amorphous InGaZnO4, H atom (neighbours In at 1.78 Å (which has 4 O), In at 2.03 Å (5 O); nearest O at 2.47 and 2.73 Å) at an O vacancy holding one H (charge +1; as H on metal; the missing O was bonded to 3 In; nearest metals In at 2.0 Å, In at 2.1 Å, In at 2.3 Å, Zn at 3.1 Å and In at 3.1 Å) by HSE06 on r2SCAN geometries (remark: such values missed their lab check, which had only other elements; a learned potential made the glass) -> quadrupole coupling C_Q of ²H 0.064 MHz, field-gradient asymmetry η 0.23